DFT results

crystal  space group  case  functional  remark  result
CaZnO2  Pnma  -  DFT-PBEsol  -  formation energy -2.2 eV per atom
MoN  P63/mmc  -  DFT (r2SCAN)  without LO-TO splitting  highest zone-center phonon 600 cm⁻¹
Ti3In  P4/mmm  -  HSEsol+SOC  -  calculated band gap 0.0 eV
Hf2TiSSe5  P3m1  -  r2SCAN+D3(BJ)  -  lattice constant a 3.668 Å; lattice constant c 18.28 Å; density 6.483 g/cm³; mean distance to the nearest neighbour 2.601 Å
MoW5Ru2C2N2  C2  -  DFT-PBEsol  -  longitudinal speed of sound in a polycrystal 5.841 km/s; transverse speed of sound in a polycrystal 2.970 km/s; elastic Debye temperature 434.7 K
Hf4AlC2As  P-6m2  -  MACE-MPA-0 (machine-learned potential)  -  lowest optical phonon at the zone centre (negative if imaginary) 58.01 cm⁻¹
NaLiHgSiSe4  I-4  -  DFT-PBEsol  doubtful  mean electronic relative permittivity 6.507; long-wavelength refractive index (mean over directions) 2.551
RuPdZn2  Fm-3m  -  DFT (r2SCAN)  -  density of states within about 0.2 eV of the Fermi level 0.671 states/eV per atom; mean Fermi velocity 4.971 10⁵ m/s; Drude plasma energy (mean over directions) 6.250 eV; resistivity times mean free path, ρλ (mean over directions) 7.489 10⁻¹⁶ Ω m²
CsRb2LuI6  R3  -  SOGGA  -  shear modulus (Hill average) 2.80 GPa; Young's modulus (Hill average) 7.63 GPa; elastic constant C11 15.71 GPa; elastic constant C12 10.74 GPa; elastic constant C13 7.71 GPa
Na3BiSe4  I-42m  -  WC  doubtful: it includes the strain energy of another functional's geometry  formation energy -0.5 eV per atom
BaAg2P2  I4/mmm  -  DFT (r2SCAN)  -  density 6.445 g/cm³; mean distance to the nearest neighbour 2.675 Å; lattice constant a 4.526 Å; lattice constant c 10.44 Å; mean distance from the Ag site to its 4 nearest neighbours 2.694 Å
RbNiSe2  I-4m2  -  DFT (r2SCAN)  -  density of states within about 0.2 eV of the Fermi level 0.678 states/eV per atom; mean Fermi velocity 4.070 10⁵ m/s
MgBe2F6  P-31m  -  r2SCAN+rVV10  -  volume 8 Å³ per atom
Pt4Mg3In5  P-43m  -  DFT (r2SCAN)  -  lowest optical phonon at the zone centre (negative if imaginary) 78.06 cm⁻¹
TiW  Pmm2  -  DFT-PBEsol  -  phonon-limited resistivity at 300 K 99 μΩ cm
ZnGa2GeN4  Pmm2  -  PET-OMAD-S (machine-learned potential)  -  volume 11 Å³ per atom
RbYIn2Cl6  R3  -  hybrid DFT (HSE06)  -  calculated band gap 4.3 eV
VCr3B2  Fmm2  +1.6% uniaxial deformation along [001]  HISS  -  volume 9 Å³ per atom
MgYAu2Zn2  P-3m1  -  DFT (r2SCAN)  -  phonon-limited resistivity at 300 K 17 μΩ cm
Rh2Ni2Mg3In  Fmmm  biaxially strained by +1.5% in the (100) plane  HSE03  -  volume 15 Å³ per atom
Li2AlInSeS3  P1  -  DFT (r2SCAN)  -  highest zone-centre vibration of the computed cell 429.6 cm⁻¹; energy of mixing from Li2Al2SeS3 and Li2In2SeS3 in the C2 structure -0.561 meV/atom
BaLaZn2In2  P-3m1  -  AM05  -  volume 28 Å³ per atom
ordered CdBr1.5Cl1.5  C2  -  DFT-PBEsol  -  lowest optical phonon at the zone centre (negative if imaginary) 23.50 cm⁻¹; mean electronic relative permittivity 3.186; long-wavelength refractive index (mean over directions) 1.785
Li4OBr2  I4/mmm  +1.5% uniaxial deformation along [110]  hybrid DFT (HSE06)  -  lattice constant a 3.928 Å; lattice constant c 13.71 Å; density 3.195 g/cm³; mean distance to the nearest neighbour 2.153 Å; shortest distance from Li to its first shell of neighbours 1.871 Å; longest distance from Li to its first shell of neighbours 1.964 Å
Rb2CaCl4  I4/mmm  -  DFT-PBEsol  -  elastic Debye temperature 198.8 K
Mg3Cd3S4Te2  P3m1  lattice fixed to that of Mg3Zn3S4Te2  MACE-MPA-0 (machine-learned potential)  without LO-TO splitting  highest zone-center phonon 402 cm⁻¹
Pt3Cd  Pm-3m  biaxially strained by -1.6% in the (001) plane  PET-MAD-S 1.6 (machine-learned potential)  -  lowest optical phonon at the zone centre (negative if imaginary) 109.6 cm⁻¹
V2Ru  P-3m1  -  SCAN  -  volume 13 Å³ per atom
Na2Mg2SbAs  P4/nmm  2 + 2 superlattice  DFT-PBEsol  -  elastic constant C44 14.29 GPa; Poisson's ratio (Hill average) 0.260; longitudinal speed of sound in a polycrystal 4.152 km/s; transverse speed of sound in a polycrystal 2.364 km/s; elastic Debye temperature 267.9 K
NbRhSi  F-43m  -  WC  -  formation energy -0.7 eV per atom
TaWV2S8  Pmm2  -  DFT (r2SCAN)  -  density of states within about 0.4 eV of the Fermi level 0.276 states/eV per atom; spin polarisation near the Fermi level -26.99 %; largest spin moment on one atom 1.245 μB
Ag3Al  Imm2  -  SOGGA  -  density of states within about 0.2 eV of the Fermi level 0.270 states/eV per atom; mean Fermi velocity 10.29 10⁵ m/s